Formula, Case, Theory, Remark, "Solute binding energy relative to a substitutional site in bulk NiAl, negative if bound [eV]"
molybdenum atom replacing nickel at the Σ3 [11̄0](112) symmetric tilt grain boundary in NiAl of CsCl type, "substituting for Ni 1.3 Å from the boundary plane, one solute atom per 0.80 nm²", r2SCAN, not checked against measurements, -0.21